First-principles data

compound	space group	case	experiment	method	calculated smallest direct gap [eV]
Sc₄GeTe₄(110) surface	C2/m	film 11.3 angstroms in thickness	-	HSE06 hybrid DFT	0.941
RhCsSe₂	R3m	-	-	MS-PBEl	1.423
AuKRbAs(110) surface	Ama2	film 9.7 angstroms in thickness	-	HSE06 hybrid DFT	0.776
AgScF₄(010) surface	P2₁/c	film 5.2 angstroms in thickness	-	r2SCAN meta-GGA	3.880
In₂Sr₂O₅	C2/m	-	-	mBEEF	2.626
InAlNSb	P3m1	(11-20) surface, 3.9 Å film	-	DFT (PBEsol)	1.488
La₂NSeF(110) surface	C2/m	film 11.4 angstroms in thickness	-	vdW-DF3-opt1	2.111
YAlN2	Pna21	-	-	r2SCAN+D3(BJ)	2.884
ZnCd₄S₄Te	I4̄m2	-	-	HSE06 hybrid DFT	1.403
SnPb₂STe₂(112̄0) surface	P3m1	film 8.8 angstroms in thickness	-	HISS	1.807
YSeO₃F(010) surface	P2₁/m	film 10.5 angstroms in thickness	-	HISS	6.085
PbSn2Te3	Immm	(100) surface, 4.5 Å film	-	N12	1.008
Ga₂AsSb	I4̄2d	-	GaAs0.5Sb0.5 (alloy, F-43m): band gap = 0.81 eV	r2SCAN meta-GGA	0.584
KLiCu2Cl4	I222	(001) surface, 8.0 Å film	-	HSE06 hybrid DFT	4.061
AgAsO3	C2/m	(110) surface, 12.2 Å film	-	HISS	3.101
Sn₂CaBr₆	C2/m	-	-	r2SCAN-L	2.511